DFT results

titania-II (#60), (100) surface plane, t_film = 4.5 Å; Buckingham (force field); specific surface energy 2.42 J m-2; vs experimental value: TiO2 (rutile, P42/mnm): mean surface energy 2.2 J/m² (calorimetry)
rhombohedral PtAgCu3 (#160), (11-20) surface plane, t_film = 4.1 Å; PBE; specific surface energy 1.45 J m-2
rock-salt NaCl (Fm-3m), (110) surface, 10.0 Å film; PBE; specific surface energy 0.32 J m-2; vs experimental value: NaCl (Fm-3m): surface energy 0.3 J/m² (in air, splitting)
monoclinic zirconium titanate (#13), (001) surface plane, t_film = 10.2 Å; SevenNet-l3i5 (machine-learned potential); specific surface energy 0.93 J m-2
rhombohedral In2PSb (#160), (11-20) surface plane, t_film = 8.9 Å; PBE; specific surface energy 0.35 J m-2
orthorhombic hafnium titanate (#18), (010) surface plane, t_film = 5.1 Å; MACE-MPA-0 (machine-learned potential); specific surface energy 0.92 J m-2
β-tin(IV) nitride, (0001) surface plane, t_film = 3.5 Å; PBE+D3 (remark: doubtful: it includes the strain energy of another functional's geometry); specific surface energy 0.94 J m-2
trigonal Al6As5P (#157), (10-10) surface plane, t_film = 18.1 Å; PBE; specific surface energy 0.65 J m-2
trigonal Li3Al2GaO6 (#157), (10-10) surface plane, t_film = 13.9 Å; r2SCAN (remark: doubtful: it includes the strain energy of another functional's geometry); specific surface energy 1.16 J m-2
Ni3Sn (P63/mmc), (0001) surface, 6.3 Å film; WC (remark: doubtful: it includes the strain energy of another functional's geometry); specific surface energy 1.65 J m-2
ε-HfH2 (I4/mmm), (100) surface, 8.7 Å film; PET-MAD-S 1.6 (machine-learned potential); specific surface energy 2.12 J m-2
TiSi (Cmmm), (010) surface, 8.3 Å film; PBE (remark: doubtful: it includes the strain energy of another functional's geometry); specific surface energy 1.15 J m-2
Al2O3 (Pbcn), (100) surface, 14.2 Å film; rigid-ion Morse (force field); specific surface energy 2.62 J m-2; vs experimental value: Al2O3 (phase not stated): mean surface energy 0.905 J/m² (polycrystal)
trigonal CdZnO2 (#156), (11-20) surface plane, t_film = 5.1 Å; LDA (remark: doubtful: it includes the strain energy of another functional's geometry); specific surface energy 0.98 J m-2
FeCo2 (I4/mmm), (001) surface, 10.6 Å film; LDA (remark: doubtful: it includes the strain energy of another functional's geometry); specific surface energy 3.34 J m-2
MnBi (P63/mmc), (10-10) surface, 11.0 Å film; PET-OMat-S (machine-learned potential); specific surface energy 0.64 J m-2
tetragonal WMo2 (#139), (110) surface plane, t_film = 6.6 Å; EAM (force field); specific surface energy 2.32 J m-2
tetragonal ZrFePdSi2 (#119), (100) surface plane, t_film = 5.8 Å; PET-OMat-S (machine-learned potential); specific surface energy 1.92 J m-2
orthorhombic TiSiGe (#22), (110) surface plane, t_film = 6.3 Å; PBE (remark: doubtful: it includes the strain energy of another functional's geometry); specific surface energy 1.62 J m-2
orthorhombic CoPtSi2 (#26), (010) surface plane, t_film = 5.9 Å; PBEsol; specific surface energy 2.38 J m-2
tetragonal ThPt2Si2 (#129), (100) surface plane, t_film = 4.3 Å; PBEsol; specific surface energy 1.65 J m-2
monoclinic Sb4S3Te3 (#12), (010) surface plane, t_film = 6.1 Å; PBE; specific surface energy 0.31 J m-2
rock-salt SrO (Fm-3m), (110) surface, 7.2 Å film; SevenNet-0+D3(BJ) (machine-learned potential); specific surface energy 1.26 J m-2
monoclinic TaNbC2 (#12), (010) surface plane, t_film = 6.3 Å; PBE (remark: doubtful: it includes the strain energy of another functional's geometry); specific surface energy 3.21 J m-2
CsCl-type LiAg (Pm-3m), (110) surface, 11.2 Å film; revPBE; specific surface energy 0.63 J m-2
rhombohedral CoCu (#166), (11-20) surface plane, t_film = 8.6 Å; MEAM (force field); specific surface energy 1.69 J m-2
monoclinic HfO2 (P21/c), (010) surface, 10.3 Å film; SevenNet-0 (machine-learned potential); specific surface energy 2.30 J m-2
tetragonal Pb4SnSe5 (#139), (110) surface plane, t_film = 6.1 Å; PBEsol (remark: doubtful); specific surface energy 0.17 J m-2
orthorhombic WRuO4 (#65), (010) surface plane, t_film = 10.2 Å; PBE (remark: doubtful: it includes the strain energy of another functional's geometry); specific surface energy 1.00 J m-2
VMoN2 (P-6m2), (11-20) surface, 8.5 Å film; PBEsol; specific surface energy 2.39 J m-2
rutile-type silicon dioxide, (001) surface plane, t_film = 8.1 Å; non-SCC DFTB (tight binding); specific surface energy 2.24 J m-2; vs experimental value: SiO2 (amorphous, fused silica): mean surface energy 0.3 J/m² (approximate, solid-vapour)
MnCo (P-6m2), (11-20) surface, 7.3 Å film; PET-OMat-S (machine-learned potential); specific surface energy 2.77 J m-2